crystal, case, theory, remark, most stable charge state q with Fermi level at the conduction-band minimum of β-Ga2O3 [e]
near-interface V_O–N defect in the a-SiO2/β-Ga2O3(-201) stack, 1.0 Å on the β-Ga2O3 side of interface 1, TASK, one site in one model; shallow levels aren't counted; includes a wider rearrangement of the stack, -1